First-principles data

With LDA, we obtain for ordered Ga0.5Al0.5P0.75As0.25 (P3m1, No. 156) a calculated energy gap of 1.3 eV.
With HSE06, we obtain for the (11-20) facet of ordered Cs0.5Na2.5Bi (P3m1, No. 156) (5.4 Å thin film) a calculated lowest direct band-gap energy E_dir of 0.485 eV.
With HSE06, we obtain for the (100) facet of HgCd5Te6 (C2, No. 5) (13.8 Å thin film) a surface energy per unit area of 0.2 J m-2.
With PBEsol, we obtain for a neutral Sb vacancy (site 3 of 3) in In8P3As2Sb3 (Cm) (48-atom cell) a mean radial shift ⟨Δr⟩ of the defect's first neighbours (negative if inward) of -0.419 Å and a largest host-atom relaxation distance of 0.669 Å.
Calculations on Ir4In3YO14 (R-3m, No. 166) with HSE06 (remark: doubtful) yield a cell volume per atom of 11 Å³/atom.
With r²SCAN+SOC, we obtain for a neutral Au vacancy (VAu) (site 3 of 3) in Au5Hf3 (P4/mmm, No. 123) (32-atom host supercell, Au-rich regime) (remark: doubtful: it includes the strain energy of another functional's geometry) an E_f of 1.5 eV.
Calculations on Ba2IrNiZn6 (R-3m) with r2SCAN yield a unit-cell parameter a of 6.658 Å, a c-axis lattice parameter of 16.79 Å, a calculated density of 7.094 g/cm^3, a ⟨d_NN⟩ of 2.566 Å and a minimum interatomic distance of 2.354 Å.
Calculations on Ca2NF (Fd-3m, No. 227) with HSE06 yield a calculated lowest direct band-gap energy E_dir of 3.012 eV.
Calculations on Co substituting for Fe (CoFe) in Ni5FeP (P4/mmm, No. 123) (substitution level 1/4) with r²SCAN+rVV10 yield an electronic density of states near the Fermi level (within about 0.4 eV) of 0.520 states/eV per atom, a spin polarization near E_F of -31.37 %, a net spin magnetic moment per cell of 18.29 Bohr magnetons and a maximum local spin moment of 3.410 Bohr magnetons.
With rev-vdW-DF2, we obtain for a neutral Si vacancy (VSi) (site 5 of 7) in Sn5Si7 (Pmm2, No. 25) (24-atom host supercell, Sn-rich regime) (remark: doubtful: it includes the strain energy of another functional's geometry) an E_f of 2.0 eV.
With optPBE-vdW, we obtain for the (001) facet of CoMo5Ta6 (Immm, No. 71) (6.7 Å thin film) an E_vac − E_F of 4.9 eV.
Calculations on Ti3HfN (Pmn2_1, No. 31) with HSE06 yield an electronic density of states near the Fermi level (within about 0.4 eV) of 0.429 states/eV per atom.
Calculations on Mn3Cr5Co (Imm2) with PBEsol yield a calculated energy gap of 0.0 eV.
With rMGGAC, we obtain for a neutral Te vacancy (VTe) (next to 3 Be and 1 Zn) in ZnBeMgTe3 (P3m1, No. 156) (supercell of 24 atoms) a calculated widest DOS gap near the Fermi level E_F of 1.887 eV and a calculated occupied-unoccupied gap of 1.887 eV.
Calculations on a neutral Ga-on-Sc antisite in ScV2Ga4 (I4/mmm) (28-atom cell) with HSE06 yield an electronic density of states near the Fermi level (within about 0.4 eV) of 0.376 states/eV per atom.
Calculations on Ni9Pd2Pt (P4/mmm, No. 123) with r2SCAN yield an electronic density of states near the Fermi level (within about 0.4 eV) of 1.161 states/eV per atom, a spin polarization near E_F of -74.99 % and a maximum local spin moment of 0.879 Bohr magnetons.
With PBEsol, we obtain for a film, in (001) orientation, of CoCr3 (~8 Å thick ({110} of the parent cubic lattice)) (remark: doubtful) an electronic density of states near the Fermi level (within about 0.2 eV) of 1.260 states/eV per atom, a spin polarization near E_F of 30.91 % and a maximum local spin moment of 1.323 Bohr magnetons.
With MACE-MPA-0 (machine-learned potential), we obtain for the (101) facet of AgSr8 (I4/mmm, No. 139) (8.4 Å thin film) a surface energy per unit area of 0.2 J m-2.
Calculations on Bi substituting for Se (BiSe) in ordered MoSSe0.5Te0.5 (P3m1, No. 156) (substitution level 1/4) with r²SCAN+rVV10 yield a calculated widest DOS gap near the Fermi level E_F of 0.445 eV and a calculated occupied-unoccupied gap of 0.000 eV.
Calculations on Mg substituting for Mo (MgMo) in Mo2C (P-31m, No. 162) (substitution level 1/18) with HSEsol yield an electronic density of states near the Fermi level (within about 0.4 eV) of 0.420 states/eV per atom.
Calculations on the (100) facet of Pd2Sr2Ba (Cmc2_1, No. 36) (6.7 Å thin film) with PBEsol yield an electronic density of states near the Fermi level (within about 0.2 eV) of 0.735 states/eV per atom.
Calculations on Er substituting for Ca (6-fold site) in Ca5Ir3O12 (P-62m) (1 in 10) with PBEsol yield a unit-cell parameter a of 9.294 Å, a c-axis lattice parameter of 3.195 Å, an avg. dopant–NN distance (6 neighbors) of 2.330 Å and a volume change per atom of -0.277 %.
With rVV10, we obtain for a neutral Br vacancy (VBr) (site 3 of 3) in ZrIBr2 (Amm2, No. 38) (supercell of 32 atoms) an electronic density of states near the Fermi level (within about 0.4 eV) of 0.697 states/eV per atom.
With MACE-MPA-0 (machine-learned potential), we obtain for BiSc5 (Cmmm, No. 65) a lowest optical phonon frequency at Γ (imaginary shown as negative) of 89.55 cm⁻¹.